Computed values

Task: estimate the hybrid DFT (HSE06) result for interstitial Co in monoclinic HfO2 in P21/c (charge +1, spin 1, about Ci symmetry, nucleus: Hf with 7 O at 2.04 to 2.24 Å, 3.79 Å from the atom with the most spin, mean of 2 alike) (remark: hardly checked against measurements for such a metal; the isotropic part lacks core polarization).
Answer: ¹⁷⁷Hf Fermi contact hyperfine interaction 0.47 MHz and ¹⁷⁷Hf anisotropic hyperfine parameter b (A∥ = a + 2b) 0.15 MHz